otherwise clean InAs(110) surface, reaction SH* → S* + H* (decomposition of an adsorbed fragment; the group's H moves to a surface As atom that is three or more bonds from its site, and its S atom bonds to a surface In atom that is two bonds from its site) at two bonded surface atoms (In-SH and As-H), cell cross-section 1.57 nm² parallel to the surface by transition-state theory on HSE06-D3(BJ)//r2SCAN+rVV10 (remark: r2SCAN+rVV10 missed its lab check on barriers) => log₁₀ of the first-order rate constant for barrier crossing at 400 °C, in s⁻¹ 4.3, log₁₀ of the first-order rate constant for barrier crossing at 550 °C, in s⁻¹ 5.5, log₁₀ of the first-order rate constant for barrier crossing at 700 °C, in s⁻¹ 6.4
amorphous phase of Ga2O3, one N2 molecule, at one cell's bottleneck, in a ring of 5 Ga and 5 O atoms, centred 1.44 Å from the nearest atom of the undisturbed glass, closest contact N to Ga 2.26 Å by r2SCAN+rVV10 (remark: a learned potential made the glass; bonds of the glass change; for the intact gas, which may also react with the glass; a lower path may be missing) => hopping distance for the barrier crossing 4.4 Å, largest net host-atom displacement for the hop across the barrier 0.9 Å, single-hop migration barrier from the shallower site (coarser settings) 1.72 eV, single-hop migration barrier from the deeper site (coarser settings) 1.83 eV